Calculations on a Rh dopant on a Mg site (Rh$_{Mg}$) in periclase (MgO) (charge state +1, free-carrier scattering neglected) with PBEsol (partly with r2SCAN force constants) + T-matrix and Boltzmann transport (remark: the same calculation in r2SCAN missed its lab check on dopants that give free carriers; the defect's scattering is probably a little low) yield a lattice thermal conductivity at 300 K (1e17 defects/cm³) of 54.2 W/(m K), a lattice thermal conductivity at 300 K (1e18 defects/cm³) of 54.0 W/(m K), a lattice thermal conductivity at 300 K (1e19 defects/cm³) of 52.2 W/(m K), a lattice thermal conductivity at 300 K (1e20 defects/cm³) of 41.8 W/(m K) and a lattice thermal conductivity at 300 K (1e21 defects/cm³) of 20.2 W/(m K).
With r2SCAN + T-matrix and Boltzmann transport, we obtain for Si on Hf's site in monoclinic HfO2 in P21/c (neutral, Si relaxed off the site, 1e20 defects/cm³, averaged over directions) (remark: this method missed its lab check; the host's anharmonic force constants fit less well than usual) a lattice thermal conductivity at 300 K (with only the defect's mass change) of 12.2 W/(m K) and a lattice thermal conductivity at 300 K (with only the defect's force-constant change) of 9.29 W/(m K).